Simulation summary

DFT-HSE06 predicts that a Si atom (bonded to 3 N at 1.74 to 1.77 Å and 1 Se at 2.19 Å; bonded to the added Se; 6.0 Å into the amorphous Si3N4 from the other interface) at an N dangling bond (backed by two Si) with Se in place of the N (charge 0; 5.6 Å into the amorphous Si3N4 from the interface) in a stack of SiO2/Si3N4 stack (remark: one small model of the interface) has an intrinsic-atomic-orbital (IAO) charge of Si (ground state) of 1.26 e.
DFT-HSE06 gives a Si atom (bonded to 3 Si at 2.33 Å; 0.0 Å from the defect's centre; 1.1 Å into the Si from the interface) at a Si dangling bond (backed by three Si, a centre of the Pb family) (charge 0; spin moment 1 μB; 1.1 Å into the Si from the interface) in a stack of SiO2/Si(111) (remark: one small model of the interface) an intrinsic-atomic-orbital (IAO) charge of Si (ground state) of 0.00 e.
DFT-HSE06 gives a Si atom (bonded to 1 H at 1.60 Å and 3 Si at 2.34 to 2.35 Å; bonded to the added H; 2.3 Å into the Si from the interface) at interstitial H (charge +1; 1.3 Å into the Si from the interface) in a stack of Si/Si0.75Ge0.25(001) pseudomorphic heterostructure (remark: one small model of the interface) an intrinsic-atomic-orbital (IAO) charge of Si (ground state) of 0.23 e.
DFT-HSE06 predicts that a Si atom (bonded to 4 O at 1.60 to 1.73 Å; 2.3 Å from the defect's centre; 1.1 Å into the amorphous SiO2 from the Si/SiO2 interface at the channel's lower face) at interstitial H (charge +1; 1.5 Å into the amorphous SiO2 from the Si/SiO2 interface at the channel's lower face) in a stack of HfO2/SiO2 on Si(110) (remark: one small model of the interface) has an intrinsic-atomic-orbital (IAO) charge of Si (ground state) of 1.81 e.